Crystal  System  Theory  Remark  Result
H-terminated Si(100)-(2×1) (one H per dimer atom)  surface Si atom (bonded to H and 2 Si, and to S of the adsorbate; 0.1 Å above the adsorbate-free surface's top heavy atom; one of 2 alike) beside adsorbed atomic S, adsorbate coverage of 0.85 per nm²  r2SCAN ΔSCF on r2SCAN+rVV10 geometries  its lab check passed, but had no case like this; a bond of the surface opens  core-level Si 2p3/2 binding energy (from the vacuum level of the adsorbate-free surface, calibrated to one measured line) 104.72 eV; core-level Si 2p3/2 binding-energy shift (relative to the substrate's own line) 0.87 eV; initial-state part of the Si 2p3/2 shift (relative to the substrate's own line) 0.42 eV; final-state (screening) part of the Si 2p3/2 shift (relative to the substrate's own line) 0.45 eV
(101) surface of α-cristobalite SiO2 with a single-silanol density of 4.9 nm⁻²  Si atom (in a molecule with no bond to the surface; bonded to 3 O and C) of intact adsorbed (3-aminopropyl)triethoxysilane, adsorbate coverage of 0.61 per nm²  HSE06 ΔSCF on r2SCAN+rVV10 geometries  its lab check passed, but had no case like this  core-level Si 2p3/2 binding energy (from the vacuum level of the adsorbate-free surface, calibrated to one measured line) 107.26 eV; core-level Si 2p3/2 binding-energy shift (relative to the substrate's own line) -1.43 eV